Simulation summary

Task: estimate the r2SCAN+rVV10 result for a (11-20) slab of CrTl2NaCl6 [P-3m1, trigonal] (10.3 Å thick film).
Answer: max. atomic spin moment ms 2.818 Bohr magnetons

Task: estimate the r2SCAN meta-GGA result for an Au-on-Ge substitution in a sheet of GeGaSbSe (1 of 9 replaced) (remark: doubtful).
Answer: electron work function 4.92 eV

Q: What does r2SCAN+SOC give for a (110) slab of Ga4RhSc5 [P4/mmm, tetragonal] (9.3 Å thick film)?
A: The theoretical band gap is 0.00 eV.

Q: What does r2SCAN meta-GGA give for a neutral W-on-Mo antisite (site 2 of 3) in Mo3W2Ta2P7 [P3m1, trigonal] (56-atom supercell) (remark: doubtful)?
A: The density of states N(E) averaged over approximately EF ± 0.4 eV is 0.343 states/eV per atom.